Q: What does PBEsol on rescaled r2SCAN geometries give for N trapped at a vacancy of Ni in NiSi2 in Fm-3m (remark: not checked against measurements)?
A: The log10 of the vacancy concentration per host atom required to trap 50% of the N at 100 °C is -16.6, the log10 of the vacancy concentration per host atom required to trap 50% of the N at 400 °C is -9.4 and the log10 of the vacancy concentration per host atom required to trap 50% of the N at 800 °C is -6.1.